Calculated properties

We ran RPBE//rev-vdW-DF2 on SiH3 adsorbed on a NiSi(111) surface terminated by nickel and silicon and already carrying 1.3 cyclopentadienyl ligands per square nanometer (slab cell with a surface area of 1.54 nm²) (remark: the same calculation in rev-vdW-DF2 missed its lab check on clean surfaces; the clean surface's cell may differ in width) and found that its change in adsorption energy from the clean surface (positive if weaker) is -0.03 eV.